r2SCAN on HSE06 geometries run on corundum (Al2O3), Ge_Al–Va_O center, charge 0, spin 1/2, about C1 symmetry, nucleus: O with 3 Al at 1.84 to 1.97 Å and 1 Ge at 1.95 Å, 1.95 Å from the atom with the most spin (remark: the sign means little, as η is near 1) finished: eQV_zz/h at the ¹⁷O nucleus = 2.27 MHz
r2SCAN on HSE06 geometries run on InGaZnO4 (space group P2/m), Au on Ga's site, Ga and Zn ordered in rows, charge +1, spin 1/2, about Cs symmetry, nucleus: O with 1 Au at 1.98 Å and 3 In at 2.22 to 2.39 Å, 3.1 Å from the atom with the most spin finished: eQV_zz/h at the ¹⁷O nucleus = -7.80 MHz, spin-up minus spin-down electron count in the atom's Voronoi cell = 0.015 electrons
r2SCAN on HSE06 geometries run on α-quartz O2Si (space group #154), Va_Si, charge -1, spin 1/2, about C1 symmetry, nucleus: O with 1 O at 1.44 Å and 1 Si at 1.64 Å, 2.62 Å from the atom with the most spin (remark: this charge is never the stable one) finished: eQV_zz/h at the ¹⁷O nucleus = -15.5 MHz, spin-up minus spin-down electron count in the atom's Voronoi cell = 0.085 electrons
r2SCAN on HSE06 geometries run on m-O2Zr, Va_O, charge +1, spin 1/2, on the O site with 3 Zr at a mean 2.09 Å, about C1 symmetry, nucleus: O with 4 Zr at 2.13 to 2.31 Å, 6.09 Å from the atom with the most spin finished: eQV_zz/h at the ¹⁷O nucleus = -0.96 MHz, spin-up minus spin-down electron count in the atom's Voronoi cell = 0.011 electrons
r2SCAN on HSE06 geometries run on wurtzite AlN (space group #186), O_i, charge -1, spin 1/2, about Cs symmetry, nucleus: O with 3 Al at 1.73 to 1.96 Å, part of the defect, 2.03 Å from the atom with the most spin (remark: this charge is never the stable one) finished: eQV_zz/h at the ¹⁷O nucleus = -2.64 MHz, spin-up minus spin-down electron count in the atom's Voronoi cell = 0.237 electrons
r2SCAN on HSE06 geometries run on HfO4Zr (space group #7), O_i, polar orthorhombic phase, Hf and Zr in alternate (001) planes, charge +1, spin 1/2, about C1 symmetry, nucleus: O with 1 O at 1.31 Å, 1 Hf at 2.14 Å and 1 Zr at 2.21 Å, part of the defect and with the most spin (remark: this charge is never the stable one; the sign means little, as η is near 1) finished: eQV_zz/h at the ¹⁷O nucleus = -13.2 MHz
r2SCAN on HSE06 geometries run on α-quartz GeO2 (space group #152), Va_O–Va_O center, charge +1, spin 1/2, about C1 symmetry, nucleus: O with 2 Ge at 1.73 to 1.76 Å, 3.88 Å from the atom with the most spin (remark: this charge is never the stable one) finished: eQV_zz/h at the ¹⁷O nucleus = -7.24 MHz, spin-up minus spin-down electron count in the atom's Voronoi cell = 0.046 electrons
r2SCAN on HSE06 geometries run on monoclinic Ga2O3, Al_Ga–O_i center, charge +1, spin 1/2, on the Ga site with 6 O at a mean 2.00 Å, about C1 symmetry, nucleus: O with 3 Ga at 1.89 to 2.09 Å and 1 Al at 1.96 Å, 2.54 Å from the atom with the most spin finished: eQV_zz/h at the ¹⁷O nucleus = -2.76 MHz, spin-up minus spin-down electron count in the atom's Voronoi cell = 0.016 electrons
r2SCAN on HSE06 geometries run on baddeleyite-type HfO2, Co_i, charge +2, spin 1/2, about Ci symmetry, nucleus: O with 1 Co at 1.87 Å and 3 Hf at 2.14 to 2.19 Å, 1.87 Å from the atom with the most spin, mean of 2 alike finished: eQV_zz/h at the ¹⁷O nucleus = -3.77 MHz, spin-up minus spin-down electron count in the atom's Voronoi cell = -0.009 electrons
r2SCAN on HSE06 geometries run on bixbyite In2O3 (space group Ia-3), Mn on In's site, charge 0, spin 2, on the In site with 6 O at a mean 2.19 Å, about C2 symmetry, nucleus: O with 3 In at 2.10 to 2.18 Å and 1 Mn at 2.30 Å, 2.3 Å from the atom with the most spin, mean of 2 alike finished: eQV_zz/h at the ¹⁷O nucleus = -1.55 MHz, spin-up minus spin-down electron count in the atom's Voronoi cell = 0.064 electrons
r2SCAN on HSE06 geometries run on wurtzite OZn (space group #186), Au_Zn, charge 0, spin 1/2, about Cs symmetry, nucleus: O with 4 Zn at 1.97 to 2.00 Å, 5.31 Å from the atom with the most spin finished: eQV_zz/h at the ¹⁷O nucleus = -0.41 MHz, spin-up minus spin-down electron count in the atom's Voronoi cell = 0.011 electrons
HSE run on HfSiO4 (space group I41/amd), F on O's site, charge 0, spin 1/2, about Cs symmetry, nucleus: O with 1 Si at 1.62 Å and 2 Hf at 2.10 to 2.30 Å, 1.62 Å from the atom with the most spin, mean of 2 alike (remark: this charge is never the stable one; the sign means little, as η is near 1) finished: eQV_zz/h at the ¹⁷O nucleus = 2.93 MHz, ηQ = 0.91
r2SCAN on HSE06 geometries run on rutile O2Sn, Al_Sn, charge 0, spin 1/2, about C2v symmetry, nucleus: O with 1 Al at 1.95 Å and 2 Sn at 2.06 to 2.07 Å, 2.74 Å from the atom with the most spin, mean of 4 alike finished: eQV_zz/h at the ¹⁷O nucleus = 4.75 MHz, spin-up minus spin-down electron count in the atom's Voronoi cell = 0.054 electrons
DD-PBE0 on HSE06 geometries run on rutile O2Ti, Va_O, charge 0, spin 1, about C1 symmetry, nucleus: O with 3 Ti at 1.88 to 2.03 Å, 2.03 Å from the atom with the most spin (remark: the sign means little, as η is near 1) finished: eQV_zz/h at the ¹⁷O nucleus = -1.20 MHz